Calculated properties

At the r2SCAN+rVV10 level, NaMgScCl6 (No. 163) shows an electron density of states mass of 27 m_e, an effective density of conduction states at 300 K of 3.6e+21 per cm³, a distance to the next conduction band of 0.00 eV, a hole mass of 3.3 m_e, a hole density of states mass of 9.0 m_e and an effective density of valence states at 300 K of 6.8e+20 per cm³.
According to r2SCAN, Rh2O3(III) has an electron density of states mass of 2.3 m_e, an effective density of conduction states at 300 K of 8.6e+19 per cm³, a distance to the next conduction band of 0.00 eV, a hole mass of 4.6 m_e, a hole density of states mass of 6.2 m_e and an effective density of valence states at 300 K of 3.9e+20 per cm³.
At the r2SCAN level, Rb4Pb9 (No. 11) shows an electron density of states mass of 1.6 m_e, an effective density of conduction states at 300 K of 5e+19 per cm³, a distance to the next conduction band of 0.00 eV, a hole mass of 0.52 m_e, a hole density of states mass of 0.88 m_e and an effective density of valence states at 300 K of 2.1e+19 per cm³.
According to r2SCAN, KCuPO4·H2O (P21/c) has an electron density of states mass of 8.7 m_e, an effective density of conduction states at 300 K of 6.5e+20 per cm³, a distance to the next conduction band of its spin of 0.00 eV, a hole mass of 18 m_e, a hole density of states mass of 15 m_e and an effective density of valence states at 300 K of 1.4e+21 per cm³.
At the r2SCAN+rVV10 level, SbSiSe3 (No. 148) shows an electron density of states mass of 0.20 m_e, an effective density of conduction states at 300 K of 2.3e+18 per cm³, a distance to the next conduction band of 0.94 eV, a hole mass of 0.61 m_e, a hole density of states mass of 1.0 m_e and an effective density of valence states at 300 K of 2.7e+19 per cm³.
According to r2SCAN+U, YMnGaO5 (No. 55) has an electron density of states mass of 0.47 m_e, an effective density of conduction states at 300 K of 8.1e+18 per cm³, a distance to the next conduction band of its spin of 0.37 eV, a distance to the conduction bottom of the other spin of 0.41 eV, a hole mass of 2.8 m_e and a hole density of states mass of 5.4 m_e.
According to r2SCAN+rVV10, C13H11ClO3S (No. 2) has an electron density of states mass of 8.2 m_e, an effective density of conduction states at 300 K of 5.9e+20 per cm³, a distance to the next conduction band of 0.05 eV, a hole mass of 4.8 m_e, a hole density of states mass of 7.3 m_e and an effective density of valence states at 300 K of 5e+20 per cm³.
At the r2SCAN+rVV10 level, C12H18Br2 (No. 14) shows an electron density of states mass of 3.3 m_e, an effective density of conduction states at 300 K of 1.5e+20 per cm³, a distance to the next conduction band of 0.00 eV, a hole mass of 3.9 m_e, a hole density of states mass of 8.0 m_e and an effective density of valence states at 300 K of 5.7e+20 per cm³.
According to r2SCAN+U, AgNiF3 (No. 63) has an electron density of states mass of 0.48 m_e, an effective density of conduction states at 300 K of 8.5e+18 per cm³, a distance to the next conduction band of its spin of 1.81 eV, a hole mass of 4.1 m_e, a hole density of states mass of 8.7 m_e and an effective density of valence states at 300 K of 6.4e+20 per cm³.
According to r2SCAN+U, Ga2CrMoO6 (No. 15) has an electron density of states mass of 8.8 m_e, an effective density of conduction states at 300 K of 6.5e+20 per cm³, a distance to the next conduction band of its spin of 0.05 eV, a hole mass of 9.0 m_e, a hole density of states mass of 9.6 m_e and an effective density of valence states at 300 K of 7.5e+20 per cm³.
At the r2SCAN+rVV10 level, KLiZrSe3 (No. 11) shows an electron density of states mass of 2.2 m_e, an effective density of conduction states at 300 K of 8.3e+19 per cm³, a distance to the next conduction band of 0.24 eV, a hole mass of 0.84 m_e, a hole density of states mass of 3.4 m_e and an effective density of valence states at 300 K of 1.5e+20 per cm³.
At the r2SCAN+U level, MnVO4 (Cm) shows an electron density of states mass of 8.2 m_e, an effective density of conduction states at 300 K of 5.9e+20 per cm³, a distance to the next conduction band of its spin of 0.01 eV, a hole mass of 4.7 m_e, a hole density of states mass of 8.5 m_e and an effective density of valence states at 300 K of 6.2e+20 per cm³.
At the r2SCAN level, Ag2Cr3NbS8 (No. 5) shows an electron density of states mass of 0.47 m_e, an effective density of conduction states at 300 K of 8.1e+18 per cm³, a distance to the next conduction band of its spin of 0.11 eV, a distance to the conduction bottom of the other spin of 0.03 eV, a hole mass of 0.58 m_e and a hole density of states mass of 0.40 m_e.
According to r2SCAN, RbCuF3 (P4/mbm) has an electron density of states mass of 5.9 m_e, an effective density of conduction states at 300 K of 3.6e+20 per cm³, a distance to the next conduction band of its spin of 0.04 eV, a hole mass of 4.7 m_e, a hole density of states mass of 10 m_e and an effective density of valence states at 300 K of 8.4e+20 per cm³.
At the r2SCAN level, KLaP2S6 (No. 14) shows an electron density of states mass of 9.3 m_e, an effective density of conduction states at 300 K of 7.1e+20 per cm³, a distance to the next conduction band of 0.00 eV, a hole mass of 4.0 m_e, a hole density of states mass of 7.4 m_e and an effective density of valence states at 300 K of 5e+20 per cm³.
According to r2SCAN+U, NiAsO4·H2O (C2/c) has an electron density of states mass of 5.1 m_e, an effective density of conduction states at 300 K of 2.9e+20 per cm³, a distance to the next conduction band of its spin of 1.65 eV, a hole mass of 3.0 m_e, a hole density of states mass of 3.0 m_e and an effective density of valence states at 300 K of 1.3e+20 per cm³.